Calculated properties

PBEsol run on Br6 Cd1 Rb2 Sn1 (space group R3) (remark: without LO-TO splitting) finished: highest zone-center phonon frequency = 162 cm-1